Calculated properties

[DFT (r2SCAN)] Ba2CaMg (P4/mmm): mean Bader basin volume (Ba) = 40.6 Å³, mean Bader basin volume (Ca) = 61.2 Å³, mean Bader basin volume (Mg) = 51.0 Å³
[r²SCAN+rVV10] C16H14N2O (P21/m, #11): energy above hull = 185 meV/atom, cohesive energy = 5.17 eV/atom, density = 1.35 g/cm³
[r²SCAN + SOC] MoMn3Pd12 (P4/mmm): magnetic anisotropy constant = 0.22 MJ/m³, magnetic anisotropy energy = 0.11 meV per magnetic atom, magnetic anisotropy field = 0.76 T, magnetic hardness parameter = 0.73, bound on the energy product = 102 kJ/m³, spin magnetisation = 0.72 T
[r²SCAN+rVV10 shifted to the HSE06 gap] KSb (P21/c): refractive index at 589 nm (at 6° from a) = 3.08, refractive index at 589 nm (nearly perpendicular to the ab plane) = 3.33, refractive index at 589 nm (along b) = 3.84